{"formula": "TiN(111), with a full layer of O in the places of the next N, and H on one O in three, carrying the product of O-H* + Ru(tmm)(CO)3 → O-Ru(CO)3(tmm·H)*", "case": "H2 adsorbed, surface cell area 0.93 nm²", "xc": "transition-state theory on optB88-vdW//r²SCAN+rVV10", "remark": "not checked against measurements; the precursor's own reaction is doubtful; the reference surface relaxed to a lower form", "log10 of the rate coefficient for molecular desorption in s⁻¹ at 150 °C": 12.7, "log10 of the rate coefficient for molecular desorption in s⁻¹ at 250 °C": 12.9, "log10 of the rate coefficient for molecular desorption in s⁻¹ at 350 °C": 12.9, "log10 of the rate coefficient for molecular desorption in s⁻¹ at 450 °C": 12.9}
{"formula": "bare Cu(111)", "case": "dichlorodimethylsilane adsorbed, 0.88 nm² cell", "xc": "transition-state theory on rev-vdW-DF2//r²SCAN+rVV10", "remark": "this method missed its lab check on desorption", "log10 of the rate coefficient for molecular desorption in s⁻¹ at 150 °C": 12.4}